Computed values

formula; space group; case; functional; result
Na2HgSnCl6; R3, No. 146; -; HSE06; "computed smallest direct gap 2.974 eV; hole mass (harmonic mean over directions) 1.241 m_e"
RbHI2; I4/mcm, No. 140; -; r2SCAN; computed smallest direct gap 4.340 eV
Ba3HfZr2O9; P-3m1, No. 164; under +1.12% shear between [0001] and [11-20]; PBEsol; computed smallest direct gap 3.394 eV
Rb2LiSb; F-43m, No. 216; -; PBEsol; computed smallest direct gap 1.007 eV